Crystal	Space group	Theory	Result
YbBr2	Pnnm	r2SCAN meta-GGA	calculated density 5.62 g cm⁻³; energy above the lowest-energy combination of other phases 16 meV/atom; cohesive energy per atom 3.74 eV atom⁻¹
K<sub>2</sub>Cd<sub>3</sub>GeP<sub>4</sub>	#8	HSE06 hybrid DFT	calculated density 4.00 g cm⁻³; energy above the lowest-energy combination of other phases 44 meV/atom